Simulation summary

| Crystal | Space group | Method | Remark | Formation enthalpy [eV/atom] | experimental value |
|---|---|---|---|---|---|
| BaSrAu2S2F2 | P4mm | HSE | - | -2.00 | - |
| Ti4PdCu | #65 | revTPSS | doubtful: it includes the strain energy of another functional's geometry | -0.26 | - |
| tungsten mononitride | #62 | MACE-MPA-0 (machine-learned potential) | doubtful | -0.22 | WN (δ, WC-type, P-6m2): formation enthalpy = -0.127 eV/atom (298 K) |
| V3IrRh | #63 | GGA-PBEsol | - | -0.26 | - |